DFT results

Calculations on the etch step *NH + HBr(g) → Br (on 1 Zr) + *NH-H (HBr splitting its H-Br bond; once the site has reacted with 1 HBr) on bare ZrN(100) (1.36 nm² cell) with transition-state theory on rev-vdW-DF2//r2SCAN+rVV10 (remark: not checked against measurements; a barrierless path may exist) yield a log10 of the pseudo-first-order rate constant in s⁻¹ per free site, from the gas at 1 Torr and 600 °C of 4.4, a base-10 logarithm of the forward rate constant in s⁻¹ at 25 °C, with the adsorbed state as the initial state of 5.0, a base-10 logarithm of the forward rate constant in s⁻¹ at 250 °C, with the adsorbed state as the initial state of 8.5 and a base-10 logarithm of the forward rate constant in s⁻¹ at 600 °C, with the adsorbed state as the initial state of 10.3.